First-principles data

r2SCAN meta-GGA gives MoN2Y in P2/c, no. 13 a bulk modulus of 211 GPa. r2SCAN meta-GGA predicts that Ag3F6Mg in P2_1/c, no. 14 has a bulk modulus of 73 GPa. r2SCAN meta-GGA gives BaLa8CoSi6O26 in P3 a bulk modulus of 121 GPa. r2SCAN meta-GGA predicts that HfVP in Pnma has a bulk modulus of 195 GPa. r2SCAN meta-GGA gives Na4S5U in I4/m, no. 87 a bulk modulus of 32 GPa. r2SCAN meta-GGA predicts that Cu4Hg8Ga3RhS16 in I-4 has a bulk modulus of 70 GPa. r2SCAN meta-GGA gives LiMgNbO4 in P4_322, no. 95 a bulk modulus of 117 GPa. r²SCAN+U gives FeTi2O5 in C2/c a bulk modulus of 181 GPa.